First-principles data

compound  space group  theory  remark  energy of mixing from CaLa2Ag6 and CaLa2Au6 in the P6/mmm structure [meV/atom]
AuAg₅La₂Ca  Amm2  r²SCAN+D4+SOC  doubtful: it includes the strain energy of another functional's geometry  -17.28